crystal & case & functional & remark & result \\
\hline
Ru (10$\bar{1}$0), bare & reaction RuO4 → RuO3* + O*, A = 0.92 nm², P = 10 Pa & transition-state theory on r2SCAN+rVV10 & this method missed its lab check on sticking probabilities; a bond of the adsorbed molecule is much longer than in the gas; a higher saddle may lie on the way; other bonds change too; r2SCAN+rVV10's magnetism here may be an artefact & Arrhenius activation energy E$_{a}$ with the adsorbed state as initial state, T = 250 °C 0.60 eV; log10 of the pre-exponential factor for the reaction from the adsorbed state in s⁻¹ at 250 °C 13.1; lg(k/s⁻¹) for the reaction starting from the adsorbed state, 250 °C 7.4; log10 of the site-normalised forward rate (s⁻¹) at 250 °C, reverse step neglected 4.3 \\
hydroxylated monoclinic HfO2(-111), with 2.3 terminal OH and 2.3 bridging OH per nm² & tricarbonyl(2,3-dimethylbutadiene)ruthenium adsorbed, 1.31 nm² cell & r2SCAN+rVV10 & not checked against measurements & adsorption energy for molecular (undissociated) adsorption, negative if favourable -1.13 eV \\
W(110) surface covered by half a monolayer of oxygen on triply coordinated sites in a (2×1) pattern & reaction [C4H9S]* + MoCl5 → Cl* + [C4H9S]MoCl4 at a full inhibitor layer of butanethiol (bound by BuSH → C4H9S* + ½ H2; 5.3 per nm²), A = 1.70 nm², P = 10 Pa & transition-state theory on rev-vdW-DF2//r2SCAN+rVV10 & not checked against measurements; a higher saddle may lie on the way; an inhibitor lifts off the surface, over an unknown barrier; each molecule is taken to wait as the bound ion; from a constrained structure, not a true saddle; the adsorbed precursor is ionized, so this holds only at about one per cell; with estimated vibrations & log10 of net reaction events per site per second at 250 °C, disregarding competing reactions -7.5; log10 of net reaction events per site per second at 400 °C, disregarding competing reactions -6.0; log10 of net reaction events per site per second at 550 °C, disregarding competing reactions -5.0 \\
bare TiN(100) & reaction NiCp2 → C10H9Ni* + H* (by C-H scission, with the H going to the surface's N; NiCp2 = bis(cyclopentadienyl)nickel), 1.16 nm² cell & r2SCAN+rVV10 & this method missed its lab check on barriers; a higher saddle may lie on the way; a lower path may exist; the adsorbed molecule has a nearly broken bond & E$_{TS}$ − E$_{IS}$, with the adsorbed state as initial state (IS) 1.36 eV \\